- dissociation of adsorbed CH3OH into adsorbed CH2OH and H on CO-precovered Rh(211) (9.4 CO per nm²), lateral cell area: 1.07 nm²: RPBE//rev-vdW-DF2 (remark: not checked against measurements) surface reaction energy ΔE, each adsorbate in its own cell 1.01 eV